Simulation summary

Rb2GeTe5 (I4/mcm)
functional: r²SCAN+rVV10
magnetic moment: 0.00 μB per atom

LuO(OH) (Pnma)
functional: hybrid DFT (HSE06)
magnetic moment: 0.00 μB per atom